Computed values

Q: What does r²SCAN+rVV10 give for the reaction O-H* + CoCp(CO)2 → O-Co(CO)2* + CpH (CoCp(CO)2 = dicarbonyl(cyclopentadienyl)cobalt) on OH-terminated amorphous SiO₂ (4.1 OH nm⁻²) (1.45 nm² supercell) (remark: one patch of a glass that a learned potential made; other bonds change too; the slab has a lower form)?
A: The final-state (FS) bond length of the new Co–O bond is 1.95 Å.

Task: estimate the r²SCAN+rVV10 result for the reaction CCTBA → CO* + C11H10Co2O5* (dissociative adsorption) on pristine α-Al₂O₃(0001) (1.37 nm² surface cell).
Answer: formed Co-O bond length in the final state (FS) 2.10 Å and formed C-Al bond length in the final state (FS) 2.23 Å

Task: estimate the r²SCAN+rVV10 result for the reaction OH* + Hacac → acac* + H2O (Hacac = acetylacetone (enol)) on wurtzite-type CoO(0001) surface with a bridging OH coverage of 5.7 nm⁻² (model of the native oxide of Co) (1.40 nm² supercell).
Answer: final-state (FS) bond length of the new Co–O bond 2.12 Å